Simulation summary

Within r2SCAN's bands fitted to HSE06's (with spin-orbit coupling), ZnSeO3·H2O (P2_1/c) is found to have an input bandgap (HSE06+SOC) of 5.96 eV.